Calculated properties

## clean (-111)-oriented monoclinic HfO2 surface, O atom (bonded to H and C, and to Hf of the surface) of intact adsorbed hexafluoroacetylacetone (enol), θ = 0.76 nm⁻²
PBEsol ΔSCF on r2SCAN+rVV10 geometries results
remark: its lab check passed, but had no case like this; at best metastable, as a reacted form is lower
O 1s binding energy (referenced to the vacuum level of the adsorbate-free surface, calibrated to one measured line): 539.10 eV
O 1s binding energy shift relative to the substrate peak: 3.45 eV

## OH-terminated amorphous Al2O3 (7.2 OH nm⁻²), surface O atom (bonded to H and Al, and to Si of the adsorbate; 0.5 Å below the adsorbate-free surface's top heavy atom) beside intact adsorbed SiI4, θ = 0.90 nm⁻²
r2SCAN ΔSCF on r2SCAN+rVV10 geometries results
remark: its lab check passed, but had no case like this; one small patch, and a learned potential made the glass; the surface is metastable, as it has a lower form; at best metastable, as a reacted form is lower
O 1s binding energy (referenced to the vacuum level of the adsorbate-free surface, calibrated to one measured line): 537.24 eV
O 1s binding energy shift relative to the substrate peak: 1.21 eV
initial-state O 1s chemical shift referenced to the substrate signal: 1.16 eV
O 1s final-state shift vs. the substrate line: 0.05 eV